AgHg2InSeS3 in Cm | PET-OMat-S (machine-learned potential) | bulk modulus 45 GPa
BaSrLaRuO6 in R3 | MACE-MPA-0 (machine-learned potential) (remark: not the ground state) | bulk modulus 114 GPa
KGaPH in P3m1 | DFT (LDA) | bulk modulus 42 GPa
ordered MgSiAs0.5P1.5 in C2 | DFT (r2SCAN) | bulk modulus 76 GPa
CsBiIn2Br6 in R3 | PET-OMat-S (machine-learned potential) | bulk modulus 11 GPa
MgYCuP2 in P3m1 | PET-MAD-S 1.6 (machine-learned potential) | bulk modulus 75 GPa
ordered IrNiGe0.5Si0.5 in P4mm | PET-OMat-S (machine-learned potential) | bulk modulus 215 GPa
ordered K0.75Na0.25Cl in Cmmm | MACE-MPA-0 (machine-learned potential) | bulk modulus 17 GPa